Calculations on ScSnZr [No. 129] with r²SCAN yield a weighted surface energy of the Wulff shape of 1.31 J m⁻², a flatness of the minimum-surface-energy crystal shape of 1.017, a particle elongation (Gibbs–Wulff construction) of 1, a Wulff shape sphericity Ψ of 0.91 and a formation energy ΔEf for a 5 nm crystallite of -0.306 eV atom⁻¹. Calculations on Ba3Br8K2 [No. 5] (spin-unpolarized) with r²SCAN yield a cell volume per atom of 36.6 Å³ per atom.